Simulation summary

r2SCAN gives Zr2Ru3IrSi3 in Amm2 a theoretical band gap of 0.00 eV.

WC predicts that SnIn2MgO6 in R3 (under uniaxial strain of +1% in the [1-100] direction) has a theoretical band gap of 1.78 eV.